Calculated properties

Compound; System; Method; Remark; Thermochemical threshold energy at 0 K [eV]
gas-phase dissociative electron attachment e⁻ + Te(NH2)(NEt2) → Te(NH2)⁻ + NEt2; -; CCSD(T)//ωB97X-D3(BJ); not checked against measurements; 0.29
gas-phase dissociative electron attachment e⁻ + PtMe3(NH2) → PtMe2(NH2)⁻ + CH3; -; r2SCAN-D4//ωB97X-D3(BJ); not checked against measurements; 0.00
gas-phase dissociative ionization e⁻ + Co(C2Me2)(CO)2(NO) → Co(C2Me2)(CO)(NO) + CO⁺ + 2 e⁻; C2Me2: 2-butyne; ωB97M-V//ωB97X-D3(BJ); "not checked against measurements; spin-contaminated"; 14.72
the gas-phase dissociative electron attachment e⁻ + MnCp(CO)(N2) → MnCp(CO)⁻ + N2; -; ωB97M-V//ωB97X-D3(BJ); "not checked against measurements; a ground state's spin is unsure; spin-contaminated"; -0.35
the gas-phase dissociative ionization e⁻ + TeH(hmds) → Te(hmds)⁺ + H + 2 e⁻; hmds: bis(trimethylsilyl)amido; PBE0-D3(BJ)//ωB97X-D3(BJ); not checked against measurements; 9.60
gas-phase dissociative ionization e⁻ + Ta(NMe2) → Ta + NMe2⁺ (rearranged) + 2 e⁻; -; r2SCAN-D4//ωB97X-D3(BJ); "not checked against measurements; an atom's spin-orbit lowering may be too small"; 9.69
gas-phase dissociative ionization e⁻ + Pd(MeCp)(allyl) → Pd(allyl) + MeCp⁺ + 2 e⁻; -; r2SCAN-D4//ωB97X-D3(BJ); "not checked against measurements; a ground state's spin is unsure"; 11.01
the gas-phase ion-pair formation e⁻ + Ge(OH)(iPr-amd) → Ge(iPr-amd)⁺ + OH⁻ + e⁻; iPr-amd: N,N'-diisopropylacetamidinato; PBE0-D3(BJ)//ωB97X-D3(BJ); not checked against measurements; 7.97
gas-phase dissociative electron attachment e⁻ + W(CO)5(py) → W(CO)4(py)⁻ + CO; py: pyridine; B2GP-PLYP-D3(BJ)//ωB97X-D3(BJ); not checked against measurements; 0.40
the gas-phase ion-pair formation e⁻ + SnMe(NMe2) → SnMe⁻ + NMe2⁺ (rearranged) + e⁻; -; B2GP-PLYP-D3(BJ)//ωB97X-D3(BJ); not checked against measurements; 7.68
appearance of MoCl4(thf)⁺ from gas-phase MoCl5(thf) by electron impact, with neutral Cl and 2 electrons as the other products; thf: tetrahydrofuran; ωB97M-V//ωB97X-D3(BJ); not checked against measurements; 9.81
gas-phase dissociative electron attachment e⁻ + GaCl2(hfac) → GaCl2 + hfac⁻; hfac: hexafluoroacetylacetonato; PBE0-D3(BJ)//ωB97X-D3(BJ); not checked against measurements; 0.31